formula & symmetry & method & formation energy per atom [eV atom⁻¹] \\
\hline
monoclinic Mg$_{2}$BN$_{2}$Cl & C2/c & HSE06 & -1.3 \\
NaRhSSe & R3m & PBEsol & -0.7 \\